Calculated properties

Crystal & Space group & Case & Functional & Remark & Result \\
\hline
amorphous In-Ga mixed oxide with a molar In-to-Ga ratio of 2:1 & - & O atom (bonded to 3 In; 2.56 Å from the defect) at an O vacancy with one H 4.3 Å away (charge -1; as H on metal; the missing O was bonded to 2 In and 1 Ga; the metals nearest to the vacant site are In at 1.8 Å, In at 2.0 Å, In at 2.2 Å, In at 2.3 Å and In at 3.8 Å) & DFT (r2SCAN) & not checked against measurements; a learned potential made the glass; it may ionize in a larger cell; metals trap two of the electrons, and in HSE06 such forms are almost never as stable as charge +1; without the cell's charged background, about 0.2 eV higher per unit of positive charge; with the core hole its sign may differ & initial-state contribution to the O 1s binding energy shift from the average over O atoms in the defect-free film 0.01 eV; initial-state ΔBE(O 1s) vs. the same atom without the defect 0.10 eV \\
gaseous Co(OMe)2 & - & name: dimethoxocobalt & G0W0@ωB97X-D3(BJ)//ωB97X-D3(BJ) & not checked against measurements & binding energy of the occupied level numbered 7 from the HOMO, degenerate sets counted once 10.9 eV; binding energy of the occupied level numbered 8 from the HOMO, degenerate sets counted once 10.9 eV; binding energy of the occupied level numbered 9 from the HOMO, degenerate sets counted once 11.0 eV; binding energy of the occupied level numbered 10 from the HOMO, degenerate sets counted once 12.8 eV; binding energy of the occupied level numbered 11 from the HOMO, degenerate sets counted once 13.8 eV; binding energy of the occupied level numbered 12 from the HOMO, degenerate sets counted once 13.9 eV \\
cubic Cu & Fm$\bar{3}$m, #225 & point defect Be$_\text{Cu}$ & RPBE on r2SCAN geometries & not checked against measurements & solution energy of Be relative to bulk Be 0.12 eV \\
amorphous In-Zn mixed oxide with a molar In-to-Zn ratio of 2:1 & - & O atom (neighbours In at 2.04 Å (which has 5 O), In at 2.10 Å (5 O), In at 2.10 Å (5 O); 3.03 Å from the defect) at an O vacancy (charge +2; the missing O was bonded to 4 In and 1 Zn; nearest metals Zn at 2.3 Å, In at 2.4 Å, In at 2.4 Å, In at 2.5 Å and In at 2.8 Å), 1 eV broadening, energy scale calibrated to ZnO's measured peak & r2SCAN with half a core hole & not checked against measurements; a learned potential made the glass; includes a lasting rearrangement of the glass & O K-edge XANES peak height (absolute cross section, peak 1 of 3) 1.18 Mb; O K-edge absorption cross section at the 2nd of 3 peaks 0.70 Mb; O K-edge XANES intensity at the top of peak 3 of 3 (as a cross section) 0.95 Mb \\
atomic iodine adsorbed on Al-terminated NiAl(100) & - & - & detailed balance with unit sticking on RPBE//rev-vdW-DF2 & the same calculation in rev-vdW-DF2 missed its lab check on binding energies & log₁₀ of the desorption rate coefficient in s⁻¹ at 200 °C -16.1; log₁₀ of the desorption rate coefficient in s⁻¹ at 300 °C -10.9; log₁₀ of the desorption rate coefficient in s⁻¹ at 400 °C -7.3 \\
gas-phase reaction of W(CO)$_{5}$ with HBr giving the oxidative-addition product WHBr(CO)$_{5}$ & - & - & transition-state theory with Eckart tunneling on ωB97M-V//ωB97X-D3(BJ) & this method missed its lab check on rates; in ωB97M-V at 300 °C it's limited by collisions, so only an upper bound; part of the path wasn't followed, so the barrier may be higher; overstated, as the saddle lies below the reactants; may be far slower at low pressure & log10 of the ratio of reaction rate to collision rate at 100 °C in the high-pressure limit 0.0; log10 of the ratio of reaction rate to collision rate at 200 °C in the high-pressure limit 0.0; log10 of the ratio of reaction rate to collision rate at 300 °C in the high-pressure limit 0.0; log10 of the ratio of reaction rate to collision rate at 400 °C in the high-pressure limit -0.1 \\
ferroelectric o-phase (Pca21) Hf$_{0.5}$Zr$_{0.5}$O$_{2}$ (001) layer between two grounded Ti-terminated TiN (111) contacts & - & 8 cation planes thick, ordered alloy, rock-salt TiN strained to fit the film, abrupt single-domain model, polarization counted from cubic fluorite, with 1/2 O removed and 1/2 N added for each outermost cation at its top interface, polarized toward the top interface & LDA on r2SCAN+rVV10 geometries & the same calculation in HSE06 missed its lab check; the film became distorted at an interface & electron barrier height for polarization directed away from the interface 0.81 eV; n-type SBH (polarization into the interface) 0.39 eV; hole barrier height for polarization directed away from the interface 3.16 eV; p-type SBH (polarization into the interface) 3.58 eV \\
adsorbate-free RuAl(110) & - & ordered monolayer of the thiol C4H10S (R-SH → RS* + ½ H2, R = butyl), 3.99 molecules per nm², 1 per cell & BEEF-vdW on rev-vdW-DF2 geometries & this kind of calculation missed its lab check; r2SCAN+rVV10's magnetism here may be an artefact; such changes were mostly too negative & Φ$_{coated}$ − Φ$_{uncoated}$ -1.13 eV \\
InGaZnO$_{4}$ (amorphous) & - & Zn atom (bonded to 3 O; to 4 O without the defect; 2.16 Å from the defect) at an O vacancy with one H 4.0 Å away (charge -1; as H on metal; the missing O was bonded to 1 In, 1 Ga and 1 Zn; the metals nearest to the vacant site are Ga at 1.4 Å, In at 1.7 Å, Zn at 2.2 Å, Zn at 3.3 Å and In at 3.5 Å) & DFT (r2SCAN) & not checked against measurements; a learned potential made the glass; metals trap two of the electrons, and in HSE06 such forms are almost never as stable as charge +1; without the cell's charged background, about 0.2 eV higher per unit of positive charge; with the core hole its sign may differ & initial-state contribution to the Zn 1s binding energy shift from the average over Zn atoms in the defect-free film 0.74 eV; initial-state ΔBE(Zn 1s) vs. the same atom without the defect 0.78 eV \\
Ti substituted at the Ta position in non-crystalline Ir$_{45}$Ta$_{55}$ & - & mean over sites & PBEsol on r2SCAN geometries & not checked against measurements; a learned potential made the glass; only 2 sites gave a value & formation energy of the substitutional atom, bulk Ti and Ta references -0.47 eV \\
amorphous Al$_{3}$O$_{3}$N with one added Ni atom & - & charge +3, Fermi level at mid-gap, mean over cells' lowest sites & DD-PBE0 on r2SCAN geometries & not checked against measurements; a learned potential made the glass; the glass settled further in some cells & solution energy relative to a free Ni atom -0.50 eV \\
cubic CZr & Fm$\bar{3}$m, #225 & diffusion of interstitial gold & DFT (r2SCAN) & - & Bader charge on Au at the saddle point -0.38 e; μ(Au) at the transition state 0 μB; relaxation volume ΔV$_{rel}$ at the transition state 28.9 Å³; minimum Au-C distance at the transition state 2.01 Å; minimum Au-Zr distance at the transition state 2.32 Å \\
fragmentation of surface-bound SiH$_{3}$N(CH$_{3}$)$_{2}$ into N(CH$_{3}$)$_{2}$ and SiH$_{3}$ adsorbates on Si-terminated NbSi$_{2}$(10$\bar{1}$2) after preadsorption of 16.3 × 10¹⁴ F atoms/cm² & - & 1.53 nm² cell & r2SCAN+rVV10//rev-vdW-DF2 & the same calculation in rev-vdW-DF2 missed its lab check on clean surfaces' barriers; the surface itself rearranges; it may split as it lands; the layer has a lower arrangement that the search missed; a structure isn't fully relaxed; the layer rearranges into a higher form than its reference, and a lower one may exist; may include a further rebuilding of the surface; the barrier may be too low, as DFT didn't follow the whole path & activation barrier relative to the adsorbed reactant 2.06 eV \\
cubic AlOs & Pm$\bar{3}$m, #221 & freestanding 0.85 nm thick membrane with (110) surface orientation, made, 4 atomic layers, 300 K, current along [001] & DFT (r2SCAN) & not checked against measurements & width-normalized ballistic conductance at ΔE$_{F}$ = -0.2 eV 12.1 G₀/nm; width-normalized ballistic conductance at ΔE$_{F}$ = -0.1 eV 11.8 G₀/nm; width-normalized ballistic conductance at ΔE$_{F}$ = +0.1 eV 12.6 G₀/nm; width-normalized ballistic conductance at ΔE$_{F}$ = +0.2 eV 12.8 G₀/nm \\
rutile-type TiO$_{2}$ with 1 Y and 1 P substituted on the Ti sublattice per 16-formula-unit cell & - & lowest arrangement found, stress-free, space group P1, the ideal rutile cell's axes a ≤ b, single domain at 0 K and fixed strain & r2SCAN+rVV10 with PBEsol's Born charges and ε∞ & this method missed its lab check; the rutile cell can't hold a distortion that may lower it; the cell is polar, so this may be a frozen ferroelectric's response; undoped rutile TiO2 comes out much too soft & large-signal ε$_{r}$ (E ∥ c, ±1 MV/cm) 140; field-induced polarization at 1 MV/cm along c (stiffer field polarity) 11.82 μC/cm2; charged energy density at 1 MV/cm along c, in the less polarisable sense 5.10 J/cm³; electric polarisation induced by a 1 MV/cm field in the more polarisable sense of the c axis 12.88 μC/cm2; c-axis energy storage density (ESD) at 1 MV/cm for the softer polarity 5.59 J/cm³ \\
α-cristobalite SiO2(101) with 4.9 single silanols per nm² & - & reaction Mg-O-H* + TiCl4 → Mg-O-TiCl3* + HCl (next cycle's ligand exchange; following O-H* + MgCp2 → O-Mg(C5H5)* + CpH and then O-Mg(C5H5)* + H2O → O-Mg(OH)* + CpH; the grafted Mg is bonded to two O and one OH of the surface), 1.63 nm² cell & r2SCAN+rVV10 & not checked against measurements; the reference surface relaxed to a lower form; the starting fragment isn't quite the equation's & reaction energy from separated reactants to separated products -0.48 eV; ΔE$_{rxn}$ (separated reactants → separated products, best site found) -0.56 eV; relative energy of the adsorbed product state before desorption (separated reactants = 0) -0.87 eV; desorption energy of the gaseous byproduct 0.40 eV \\
Ga-site Si near the a-Al$_{2}$O$_{3}$/a-InGaZnO$_{4}$ interface & - & 0.3 Å into the amorphous InGaZnO4 from interface 2, at a site bonded to 5 O & TASK & one site in one model; one charge is only metastable; the glass itself may hold the carrier; not converged with the cell's size; the same calculation in HSE06 missed its lab check & (+2/+1) charge transition level above the a-InGaZnO$_{4}$ VBM -0.08 eV \\
SeZn & - & point defect Va$_\text{Zn}$, net spin 1 μB at charge -1 and 0 μB at charge -2 & DD-r2SCAN & such values missed their lab check & ħΩ (charge -1, -1/-2 configuration coordinate) 11 meV; lattice relaxation energy in charge state -2, starting from the relaxed structure of charge state -1 0.36 eV; S (q = -2, from the q = -1 geometry) 24; ħΩ (charge -2, -1/-2 configuration coordinate) 13 meV; full width at half maximum of the emission band at 0 K for electron capture at charge -1 0.19 eV \\
oxygen interstitial near the interface between monoclinic HfO$_{2}$(001) and amorphous SiO$_{2}$ & - & 5.5 Å into the amorphous SiO2 from interface 1, bonded to 1 O at charge +2, bonded to 2 Si at charge -2 & hybrid DFT (HSE06) & one site in one model; includes a wider rearrangement of the stack; the defect moves or rebonds away from this site; not converged with the cell's size; its depth differs with its charge; this method missed its lab check & thermodynamic transition level ε(+2/-2) referenced to the valence band maximum of monoclinic HfO$_{2}$ 2.06 eV; ε(+2/-2) below the conduction band minimum of monoclinic HfO$_{2}$ 3.62 eV; (+2/-2) charge transition level above the a-SiO$_{2}$ VBM 2.61 eV; E$_{CBM}$(a-SiO$_{2}$) − ε(+2/-2) 4.86 eV \\
gaseous SiCpF & - & name: (cyclopentadienyl)fluorosilicon & G0W0@ωB97X-D3(BJ)//ωB97X-D3(BJ) & not checked against measurements & binding energy of the occupied level numbered 10 from the HOMO, degenerate sets counted once 22.9 eV; binding energy of the occupied level numbered 11 from the HOMO, degenerate sets counted once 27.4 eV; binding energy of the occupied level numbered 12 from the HOMO, degenerate sets counted once 36.2 eV \\
[Y(C$_{2}$H$_{5}$O$_{7}$P$_{2}$)(H$_{2}$O)$_{6}$] dissolved in water & - & square antiprismatic, singlet, ligand bound by 2 phosphoryl O, protonated at alcohol O and phosphoryl O; ligand, in any protonation state: 1-hydroxyethane-1,1-diphosphonate & ωB97M-V/SMD//B3LYP-D4 with 12 explicit outer waters & - & total IAO charge on the outer water molecules 0.08 e \\
O vacancy close to the SiO$_{2}$/Si$_{0.5}$Ge$_{0.5}$(001) interface, with unstrained Si$_{0.5}$Ge$_{0.5}$ & - & 3.1 Å into the amorphous SiO2 from interface 1, at a site bonded to 2 Si & TASK & one site in one model; not converged with the cell's size; the same calculation in HSE06 missed its lab check & effective correlation energy U_eff at charge state +1 -1.85 eV \\
initially clean β-Si$_{3}$N$_{4}$(10$\bar{1}$0) surface after adsorption of 6.8 HBr molecules per nm² & - & reaction HBr(g) → HBr(surface, split or whole), 1.32 nm² cell & rev-vdW-DF2//r2SCAN+rVV10 & not checked against measurements; a rebuilt layer, which a real surface needn't reach & average reaction energy from zero to this coverage -2.47 eV; interval-averaged reaction energy (coverage from 4.5/nm² to the current coverage) -0.56 eV \\
ceria (CeO2) & Fm-3m & interstitial Fe & DD-RSH-CAM & a lower state may be missing; less sure for a partly filled d or f shell; r2SCAN misplaces the host's 4f levels; this method missed its lab check & (3+/2+) CTL above the VBM 2.52 eV; (3+/2+) CTL below the CBM 2.61 eV; (2+/0) CTL above the VBM 3.51 eV; (2+/0) CTL below the CBM 1.63 eV \\